DFT results

ZnNiGaO4 (Imma), Au_Zn center, 1 in 4 by EV93 → DOS near EF (about ±0.4 eV) 0.253 states/eV per atom, spin polarization around the Fermi energy 76.47 %, total spin moment per cell 2.998 μB, largest local spin magnetic moment μ_spin 0.869 μB
V2NbTa2C5 (R3m), Vac_V (q = 0) center (site 1 of 2), 40-atom cell by r2SCAN+SOC → DOS near EF (about ±0.4 eV) 0.359 states/eV per atom
MoSi2-type Ti2Pd (I4/mmm), Pt_Ti center, 1 in 18 by GAM → DOS near EF (about ±0.4 eV) 0.937 states/eV per atom
Pt3Cu4Al (R3m), Mn_Cu center (site 4 of 4), 6.25% Mn by r2SCAN meta-GGA → DOS near EF (about ±0.4 eV) 0.515 states/eV per atom, spin polarization around the Fermi energy 0.51 %, total spin moment per cell 4.636 μB, largest local spin magnetic moment μ_spin 4.075 μB